{"compound": "Nb2VPd9", "space_group": "No. 123", "system": "Mo_Nb center, 1 out of 4", "method": "DFT-PBEsol", "near-Fermi-level density of states (DOS, window half-width ≈ 0.4 eV) [states/eV per atom]": 0.904, "spin polarization near the Fermi level [%]": 52.46, "total spin magnetic moment of the cell [μB]": 7.343, "largest local magnetic moment (spin contribution) [μB]": 2.052}
{"compound": "W3MoS8", "space_group": "No. 6", "system": "two-dimensional structure, 1L", "method": "rev-vdW-DF2", "average electron effective mass [m0]": 0.41}
{"compound": "Zn3Al", "space_group": "P4/mmm", "system": "(110) surface, 9.8 Å film", "method": "DFT-HSE06", "remark": "doubtful: it includes the strain energy of another functional's geometry", "specific surface energy [J/m^2]": 0.95}
{"compound": "TaNb5Co7", "space_group": "No. 160", "system": "Sn_Nb center (site 5 of 5), with 20% tin", "method": "BLYP", "near-Fermi-level density of states (DOS, window half-width ≈ 0.4 eV) [states/eV per atom]": 1.407, "spin polarization near the Fermi level [%]": -15.64, "total spin magnetic moment of the cell [μB]": 3.532, "largest local magnetic moment (spin contribution) [μB]": 0.888}
{"compound": "η-AuSn4", "space_group": "No. 68", "measured": "AuSn4 (η, PtSn4 type, Aea2): formation enthalpy -39.5 kJ/mol", "method": "DFT-r2SCAN", "formation enthalpy [eV/atom]": 0.03}
{"compound": "RhNi(100) surface", "space_group": "No. 141", "system": "film 5.4 angstroms in thickness", "method": "HSEsol", "remark": "doubtful", "magnetic moment [Bohr magnetons per atom]": 1.13}
{"compound": "CaLaPt4Sn2", "space_group": "No. 187", "system": "Cd_Sn center, 1 out of 8", "method": "BEEF-vdW", "near-Fermi-level density of states (DOS, window half-width ≈ 0.4 eV) [states/eV per atom]": 0.489}
{"compound": "BaCa3Zr2Ti2O12", "space_group": "No. 160", "method": "DFT-PBEsol", "reciprocal of the direction-averaged inverse hole effective mass [m0]": 1.428}